Within HSE06, an Au substitutional on Cu (Au<sub>Cu</sub>) (4-fold site) in Cu<sub>3</sub>PdLa<sub>2</sub>As<sub>4</sub> (#21) (1 out of 9) is found to have a density of states N(E) averaged over approximately E<sub>F</sub> ± 0.4 eV of 0.188 states/eV per atom.
AlCo<sub>6</sub>Ta (#123) was studied in PBEsol, where its density of states N(E) averaged over approximately E<sub>F</sub> ± 0.4 eV equals 1.309 states/eV per atom, its spin polarization around the Fermi energy equals -45.90 %, its maximum site-projected spin moment equals 1.316 μB, its MAE (positive for easy axis) equals 0.003 meV atom⁻¹, its magnetocrystalline anisotropy constant K (K > 0 for an easy axis) equals 0.041 MJ/m³ and its orbital part of the moment on the most strongly magnetic element equals 0.053 μB.
An Al substitutional on Ni (Al<sub>Ni</sub>) (site 2 of 4) in Zn<sub>3</sub>Ni<sub>7</sub> (#12) (with 7.14% aluminum) was studied in r2SCAN, where its density of states N(E) averaged over approximately E<sub>F</sub> ± 0.4 eV equals 0.725 states/eV per atom, its spin polarization around the Fermi energy equals -34.86 %, its total magnetic moment per cell equals 3.122 μB and its maximum site-projected spin moment equals 0.441 μB.
Within SCAN, neutral Al on the W site (Al<sub>W</sub>) in AlFe<sub>4</sub>W (#216) (24-atom host supercell) is found to have a density of states N(E) averaged over approximately E<sub>F</sub> ± 0.4 eV of 0.620 states/eV per atom, a spin polarization around the Fermi energy of -4.41 %, a total magnetic moment per cell of 30.33 μB and a maximum site-projected spin moment of 2.121 μB.
An O substitutional on N (O<sub>N</sub>) in epsilon-Ti<sub>2</sub>N (#136) (1 out of 8) was studied in r2SCAN, where its density of states N(E) averaged over approximately E<sub>F</sub> ± 0.4 eV equals 0.474 states/eV per atom.
A Ni substitutional on Al (Ni<sub>Al</sub>) in beta-Mn-type Al<sub>2</sub>Mo<sub>3</sub>C (1 out of 8) was studied in r2SCAN-L, where its density of states N(E) averaged over approximately E<sub>F</sub> ± 0.4 eV equals 0.623 states/eV per atom.
Within PBEsol, La substituting for Sm in SmRu3B2 (#191) (1 of 6 replaced) is found to have a density of states N(E) averaged over approximately E<sub>F</sub> ± 0.4 eV of 1.497 states/eV per atom, a spin polarization around the Fermi energy of 56.68 %, a total magnetic moment per cell of 24.44 μB and a maximum site-projected spin moment of 5.389 μB.
An As substitutional on Cr (As<sub>Cr</sub>) in Ir<sub>3</sub>Cr (#221) (1 out of 8) was studied in PBEsol, where its density of states N(E) averaged over approximately E<sub>F</sub> ± 0.4 eV equals 0.752 states/eV per atom, its spin polarization around the Fermi energy equals 28.24 %, its total magnetic moment per cell equals 7.489 μB and its maximum site-projected spin moment equals 1.666 μB.